Task: estimate the r²SCAN result for a (010) slab of RuAl$_2$ in Fddd (thickness t = 12.0 Å).
Answer: surface energy 2.59 J/m²

Q: What does HSE06 give for TlCO2H(001) surface in Pnna, #52 (11.7 Å thick film)?
A: The calculated smallest direct gap is 4.288 eV.

Q: What does r²SCAN+rVV10 give for a neutral iridium antisite on the titanium site (Ir$_{Ti}$) (site 2 of 2) in Ti$_2$Ir$_2$Co$_2$ZnAl in P-4m2 (32-site supercell)?
A: The density of states within about 0.4 eV of the Fermi level is 0.368 states/eV per atom, the spin polarisation near the Fermi level is 29.05 %, the net spin moment of the cell is 8.182 μB and the largest spin moment on one atom is 1.416 μB.

Q: What does PBEsol+DMFT give for an iron substitutional on copper (Fe$_{Cu}$) in 2H-CuAlO$_2$ (1/8 substitution)?
A: The largest lasting moment of a d shell in the paramagnet is 3.194 μB and the largest instantaneous moment of a d shell is 3.291 μB.

Task: estimate the r²SCAN result for a (100) slab of Sb$_2$OS$_2$ in Cmc2$_1$ (thickness t = 5.8 Å).
Answer: surface energy 0.40 J/m²

Task: estimate the r²SCAN+D3(BJ)-ATM result for Cd$_2$Si$_2$P$_3$As in C2.
Answer: energy of formation -0.26 eV per atom

Q: What does EV93 give for a (101) slab of Co$_2$Pt$_3$Cu in P4/mmm (thickness t = 10.4 Å)?
A: The work function is 4.08 eV.

Q: What does HSE06 give for a cadmium substitutional on silver (Cd$_{Ag}$) in AgInTe$_2$ in I-42d (1/8 substitution) (remark: doubtful: it includes the strain energy of another functional's geometry)?
A: The substitution energy is 0.53 eV.

Q: What does optPBE-vdW give for a free-standing 2D crystal of VSCl in C2/m (2-layer)?
A: The ionization potential is 5.48 eV.

Task: estimate the optB86b-vdW result for Zr$_2$CoPtCu$_2$Al$_2$ in P-4m2.
Answer: density of states within about 0.4 eV of the Fermi level 0.599 states/eV per atom

Task: estimate the PET-OMat-S (machine-learned potential) result for PbSn2Se2Te in P3m1.
Answer: bulk modulus 31 GPa

Q: What does BEEF-vdW give for the (110) surface of Ta5Mo4Ni in P4/mmm (4.5 Å film)?
A: The work function is 4.68 eV.

Task: estimate the MACE-MPA-0 (machine-learned potential) result for a (001) slab of MgZnSi$_2$O$_6$ in C2/c (thickness t = 5.0 Å).
Answer: surface energy 1.19 J/m²

Q: What does HISS give for a neutral He interstitial in Cu6MoO8 in Pm-3 (30-atom cell)?
A: The net spin moment of the cell is 16 μB and the largest spin moment on one atom is 1.438 μB.

Task: estimate the BEEF-vdW result for an aluminum substitutional on lead (Al$_{Pb}$) in Pb$_2$CdS$_2$Se in I4/mmm (1/10 substitution).
Answer: density of states within about 0.4 eV of the Fermi level 0.169 states/eV per atom

Task: estimate the LDA result for the neutral sulfur vacancy (V$_{S}$) (site 1 of 2) in a sheet of Mo$_3$S$_2$Se$_4$ (27-site supercell) (remark: doubtful).
Answer: electron affinity 4.34 eV